DFT results

Si dangling bond (three C back bonds) near the interface of SiO2 with the polar faces of 4H-SiC, 0.8 Å into the 4H-SiC from interface 1, the Si face, (0001), of 4H-SiC against SiO2, total charge 0, reaction: Si-H → bare Si + H in a nearby bond by RPBE (remark: one path at one site in one model; the bonds that change differ from those named; the reactants have a lower arrangement; a lower spin state wasn't relaxed; the same calculation in HSE06 missed its lab check) → activation barrier in the forward direction 3.88 eV
(101) face of alpha-cristobalite SiO2 carrying 4.9 hydroxyls per square nanometre as single silanols, O atom (in F4HOW; bonded to H and W; donating an H bond to O) of the adsorbed product of the step O-WF5* + H2O → O-WF4(OH)* + HF (earlier: WF6 binds at O-H and loses F as HF), coverage 0.61 per nm² by r2SCAN on r2SCAN+rVV10 geometries (remark: the product may have lower forms) → ground-state QTAIM charge of O -1.12 e, Bader atomic charge q(O) in the core-hole final state, hole charge counted -0.72 e, extra electrons in the adsorbate's Bader volumes with the core hole relative to the ground state (overestimate of charge transfer) 0.21
gaseous Fe(C2H4)(CO)4, name: tetracarbonyl(ethylene)iron by ωB97M-V//ωB97X-D3(BJ) (remark: not checked against measurements) → VDE (anion optimizes to a loose complex of fragments) 2.73 eV
GaN(0001) with co-adsorbed H on surrounding sites, reaction CH3* → CH3(g) (desorption of a radical) at a surface Ga atom, H on three top atoms in four, a neighbouring Ga bears H, 1.05 nm² cell by HSE06-D3(BJ)//r2SCAN+rVV10 (remark: not checked against measurements) → energy change on desorption 3.51 eV
polar dissociation of an isolated Ru(PF3)4 molecule to Ru(PF3)3⁺ and PF3⁻ by electron impact by B2GP-PLYP-D3(BJ)//ωB97X-D3(BJ) (remark: not checked against measurements) → thermodynamic threshold (T = 0 K) 10.02 eV
clean (100) surface of TiN, MoOF4 adsorbed on a full inhibitor layer of acetylacetone (enol) (bound by Hacac → C5H7O2* + ½ H2; 3.4 per nm²), 1.78 nm² cell by transition-state theory on optB88-vdW//r2SCAN+rVV10 (remark: not checked against measurements; each molecule is taken to wait as the bound ion; its electronic state is in doubt; the adsorbed precursor is ionized, so this holds only at about one per cell; with estimated vibrations) → molecular desorption activation energy from the local Arrhenius slope at 400 °C 1.52 eV, log10 of the molecular desorption rate constant in s⁻¹ at 250 °C 1.3, log10 of the molecular desorption rate constant in s⁻¹ at 400 °C 4.6, log10 of the molecular desorption rate constant in s⁻¹ at 550 °C 6.6
amorphous HfO2 with 6.7 F per nm², reaction Hf(C2H5)3* + F* + C2H6(g) → Hf(C2H5)4* + HF(g) at a top Hf atom (originally bonded to 5 F and 1 O), 1.19 nm² cell by RPBE//r2SCAN+rVV10 (remark: not checked against measurements; a state may be metastable; one patch of a glass that a learned potential made; the surface is metastable, as it has a lower form) → ΔE of ligand uptake 3.84 eV
a-Al2O3 (7.2 OH/nm²), reaction OH* + iPrOH → OiPr* + H2O (iPrOH = isopropanol), 1.11 nm² cell by optB88-vdW//r2SCAN+rVV10 (remark: not checked against measurements; one patch of a glass that a learned potential made; the slab has a lower form) → ΔE, separated reactants → adsorbed products -0.79 eV, overall reaction energy, separated reactants to separated products -0.18 eV, desorption energy E_des of the gas-phase product 0.61 eV
interstitial N at the coincidence interface of NiAl(110) with bcc Ta(110), one solute atom per 0.70 nm², matched at 2:3 surface cells, rotated by 0°, Ta strained by 0.1% and 0.1% by RPBE (remark: not checked against measurements; an idealized interface, with no sites tried inside the Ta) → segregation energy at the most stable site, relative to an interstitial site in bulk NiAl (negative = favourable) -3.88 eV
free-standing (011) slab of monoclinic (P21/c) ZrO2 with 12 cation layers, bare by r2SCAN+rVV10 (remark: not checked against measurements) → γ_surf (mean of both faces) 1.8 J/m², energy measured from that of the bulk P21/c monoclinic structure 355.6 meV per cation, absolute difference in E_vac between the top and bottom surfaces 0.00 eV
aqueous oxidation of the Si-H bond of SiH-H on an edge of a ten-atom cage cut from silicon and capped with H, as on a (100) face (a cluster model of silicon) by HO2⁻, 3 further explicit waters, etchant at 1 mol/L, multistep oxidation by ωB97M-V/C-PCM//B3LYP-D4 (remark: this method missed its lab check; probably too high, as this functional overestimates saddles with a long O-O bond) → G_rel of TS2 (H–O formation + Si–H scission + O–O scission + H transfer, 25 °C, zero at isolated reactants) 71.6 kJ mol⁻¹
GaSb in F-43m, cubic, shear displacement of 1/2[1-10] across the (111) slip plane, in the shuffle set, under 3% tensile strain along the plane's normal, counting the work against that constant stress by r²SCAN → slip vector magnitude 4.336 Å
4-layer stack of H-MoTe2 in AbA BcB CaC AcA stacking, sites lettered from the bottom, anions in capitals by r2SCAN+rVV10 → vertical distance between the adjacent surface atomic planes of layers 1 and 2, counted from the bottom 3.568 Å, vertical distance between the adjacent surface atomic planes of layers 2 and 3, counted from the bottom 3.564 Å, vertical distance between the adjacent surface atomic planes of layers 3 and 4, counted from the bottom 3.527 Å
V_O defect in the interface region of a-SiO2 on a-InGaZnO4, interface model 2, 5.4 Å into the amorphous SiO2 from interface 1, total charge 0, reaction: Si-Si + H2 → Si-H + H-Si by r2SCAN+rVV10 (remark: one path at one site in one model; may include a change elsewhere in the stack; not checked against measurements) → EIS relative to neutral site + H2(g) 0.19 eV, TS energy referenced to the separated reactants, neutral site and gas-phase H2 2.31 eV, FS energy referenced to the separated reactants, neutral site and gas-phase H2 -0.24 eV
Si dangling bond with three Si back-bonds in the near-interface region of Si(001) covered by SiO2, model 3, 0.8 Å into the Si from interface 2, total charge +1, reaction: Si-H + H on an anion → bare Si + H2 by r2SCAN + harmonic transition-state theory (remark: one path at one site in one model; the H2 is bound to the site; only H's modes are counted; no tunnelling; the same calculation in HSE06 missed its lab check) → kinetic isotope effect on the reverse rate constant, kH/kD, at 125 °C 1.8, kinetic isotope effect on the reverse rate constant, kH/kD, at 400 °C 1.8
amorphous oxide with a metal composition of In:Ga:Zn = 3:1:2, O atom (bonded to 3 In at 2.06 to 2.14 Å), defect-free, quenched sample 1 by r²SCAN (remark: such values missed their lab check; a learned potential made the glass) → ¹⁷O QCC (C_Q) 4.89 MHz, electric field gradient asymmetry parameter 0.18
pristine Ru(0001) slab, band of the scissor of CH2 bonded to C and three Ru (one mode per cell) at the reacting site before the step Et* + H* → C2H6 (earlier: C2H6 dissociates at a bond to H), 1.0 nm² cell by rev-vdW-DF2 (remark: such values missed their lab check in r2SCAN+rVV10) → harm. freq. 1134 1/cm
Cu2O(100) with 5.6 bridging OH/nm² (model of native copper oxide), reaction C4H12NOSi* + H2O → C4H13NOSi + OH* at a full inhibitor layer of bis(dimethylamino)dimethylsilane (bound by SiMe2(NMe2)2 + H* → SiC4H12N* + C2H7N; 1.4 per nm²), 1.43 nm² cell by r2SCAN+rVV10 (remark: the saddle may be that of another motion) → ZPE correction to ETS (reference: separated reactants) 0.05 eV
amorphous In2O3, O atom (bonded to 4 In; 3.35 Å from the defect) at an O vacancy (charge 0; the missing O was bonded to 3 In; nearest metals In at 1.7 Å, In at 2.0 Å, In at 2.6 Å, In at 3.8 Å and In at 3.8 Å) by r²SCAN (remark: not checked against measurements; a learned potential made the glass; it may ionize in a larger cell; with the core hole its sign may differ) → initial-state O 1s binding energy relative to the average for oxygen in the defect-free film 0.40 eV, initial-state O 1s core-level binding energy shift relative to the same atom in the defect-free structure 0.00 eV
reaction TaCp(CO)2* → Ta(CO)2* + (Cp)* on Si-terminated TaSi2(10-12) by harmonic transition-state theory on r2SCAN+rVV10//rev-vdW-DF2 (remark: the same calculation in rev-vdW-DF2 missed its lab check on barriers; the surface itself rearranges; DFT didn't follow the whole path) → log₁₀ of the forward rate constant kf (s⁻¹) at 200 °C -13.3, log₁₀ of the forward rate constant kf (s⁻¹) at 300 °C -8.8, log₁₀ of the forward rate constant kf (s⁻¹) at 400 °C -5.6, log10 of the backward rate constant in site⁻¹ s⁻¹ at 300 °C and unit coverages -1.0
tetragonal (P42/nmc) ZrO2 with Ge on 12.5% of the cation sites, with the dopants filling adjacent cation planes in turn, normal to the polar phase's a axis, stress-free, Zr28Ge4O64 cell by PBEsol (remark: the same calculation in r2SCAN+rVV10 missed its lab check) → energy difference from the polar Pca2_1 phase, E − E(Pca2_1) 8.5 meV per formula unit
wurtzite GaN with La on 25% of the cation sites, stress-free, one quasi-random Ga36La12N48 cell, single domain by HSE06 (remark: the same calculation in r2SCAN+rVV10 missed its lab check) → d33 7.1 pm/V, d31 -4.1 pm/V, d15 -8.3 pm/V, effective piezoelectric coefficient d33,f of a clamped film along c 3.87 pm/V
the gas-phase reaction Co(MeCp)(CO)2 + H2 → CoH(CO)2 + MeCpH by ωB97M-V//PBE0-D3(BJ) (remark: not checked against measurements; unsure, as CCSD(T) disagrees; a ground state's spin is unsure) → reaction enthalpy ΔHr at T = 298 K 198.6 kJ mol⁻¹, Gibbs energy change on reaction at 298 K and 1 bar 170 kJ mol⁻¹, Gibbs energy change on reaction at 500 K and 1 bar 149 kJ mol⁻¹, Gibbs energy change on reaction at 700 K and 1 bar 130 kJ mol⁻¹
NH2O⁻-mediated Si–N bond breaking in the Si(NHSiH3)2F-NHSiH3 cluster model of silicon nitride in water, 3 further explicit waters, etchant at 1 mol/L, associative path by PBE0-D3(BJ)/SMD//B3LYP-D4 (remark: this method missed its lab check; ωB97M-V's Si-N barriers are far below those from measured etch rates) → Gibbs energy of activation at 25 °C taken as the largest increase from the reactants or any preceding minimum 57.4 kJ mol⁻¹, log10 of the reaction rate per bond in 1/s from the Eyring equation at 25 °C with 1 M etchant 2.7